DFT results

RS-DDH run on chalcopyrite magnesium silicon arsenide (space group I-42d), Rh on the Mg site, 1 in 16 finished: net spin magnetisation per cell = 1 Bohr magnetons, maximum site-projected spin moment = 0.503 Bohr magnetons
r2SCAN+D3(BJ)-ATM run on SrRuP2O8 (space group C2/m), As substituting for P, 1 in 6 finished: net spin magnetisation per cell = 6 Bohr magnetons, maximum site-projected spin moment = 1.254 Bohr magnetons
WC run on BaCu3O4 (space group Cmmm), Lu on the Ba site, 1 in 4 (remark: doubtful) finished: net spin magnetisation per cell = 0.243 Bohr magnetons, maximum site-projected spin moment = 0.058 Bohr magnetons
PBEsol+U run on NbVO5 (space group Pnma), Ge on the O site (site 3 of 4), 1 in 20 (remark: doubtful: the moment doesn't fit the electron count, so bands are partly filled on this k-mesh) finished: net spin magnetisation per cell = 3.629 Bohr magnetons, maximum site-projected spin moment = 1.825 Bohr magnetons
r2SCAN run on K2TiS3 (space group C2/c), Bi on the Ti site, 1 in 4 (remark: doubtful) finished: net spin magnetisation per cell = 0.332 Bohr magnetons, maximum site-projected spin moment = 0.038 Bohr magnetons
MS0 run on SrZnOTe (space group P2_1), In on the Zn site, 1 in 8 finished: net spin magnetisation per cell = 1 Bohr magnetons, maximum site-projected spin moment = 0.244 Bohr magnetons
LDA run on Rb2LiLuCl6 (space group Fm-3m), Se substituting for Cl, 16.7% Se finished: net spin magnetisation per cell = 1 Bohr magnetons, maximum site-projected spin moment = 0.341 Bohr magnetons
HSE06 run on rutile VO2 (space group P42/mnm), Se substituting for O, 25% Se finished: net spin magnetisation per cell = 2.283 Bohr magnetons, maximum site-projected spin moment = 1.161 Bohr magnetons
PBEsol run on 2H-copper aluminum oxide, Pb on the Al site, 12.5% Pb (remark: doubtful) finished: net spin magnetisation per cell = 0.123 Bohr magnetons, maximum site-projected spin moment = 0.016 Bohr magnetons
PBEsol run on Co5Al (space group P-62m), neutral Co vacancy (next to 3 Al and 9 Co), 36-atom cell (remark: doubtful) finished: net spin magnetisation per cell = 37.67 Bohr magnetons
LDA run on Zr2TiS6 (space group P-3m1), P on the S site (site 2 of 3), 1 in 24 (remark: doubtful) finished: net spin magnetisation per cell = 0.000 Bohr magnetons, maximum site-projected spin moment = 0.000 Bohr magnetons
PBEsol run on Na2ZrSe3 (space group C2/m), Mg substituting for Na (site 1 of 3), 1 in 12 (remark: doubtful) finished: net spin magnetisation per cell = 0.240 Bohr magnetons, maximum site-projected spin moment = 0.030 Bohr magnetons